Simulation summary

Formula  Space group  Case  Method  Remark  Result
Nb2MnPd  P4/mmm  Co substituting for Pd, 1 in 8  HSE06  -  energy of substitution 1.9 eV
Sc3Ru2Au  P4/mmm  -  MACE-MPA-0 (machine-learned potential)  -  K0 119 GPa
BaMgAg (001) surface  Pnma  17.9 Å thick film  r2SCAN  doubtful  mean density of states in a window of roughly ±0.2 eV centred on EF 0.722 states/eV per atom
Mg2Nb2O7 (010) surface  C2/m  13.1 Å thick film  optPBE-vdW  -  IP 7.2 eV
IrRhPt4Al8  P2/m  -  vdW-DF-C09  -  mean density of states in a window of roughly ±0.4 eV centred on EF 0.165 states/eV per atom
MnPt4Fe5  P4/m  -  PBEsol  -  net spin moment 1.9 μ_B/atom
ordered AlAs0.4Sb0.6 (11-20) surface  R3m  4.2 Å thick film  SOGGA  doubtful: it includes the strain energy of another functional's geometry  surface energy σ 0.6 J/m2
Co5Si (101) surface  P4/mmm  5.0 Å thick film  LDA  -  mean density of states in a window of roughly ±0.2 eV centred on EF 1.266 states/eV per atom; spin polarization near the Fermi level -52.83 %; highest spin moment of any atom 1.758 μB
ordered GaAs0.4Sb0.6 (100) surface  I-4m2  8.4 Å thick film  GAM  doubtful: it includes the strain energy of another functional's geometry  surface energy σ 0.4 J/m2
Sr2ZnTeO6  C2/m  In-on-Zn substitution, on 1 of 4 sublattice sites  r²SCAN+rVV10  -  energy of substitution 0.8 eV
Zr3Ti2Sb3  P63/mcm  vanadium-on-Ti substitution, on 1 of 8 sublattice sites  r²SCAN+rVV10  -  mean density of states in a window of roughly ±0.4 eV centred on EF 0.836 states/eV per atom
Ti2Rh  I4/mmm  Hf-on-Rh substitution, on 1 of 9 sublattice sites  HSE06  -  energy of substitution 4.1 eV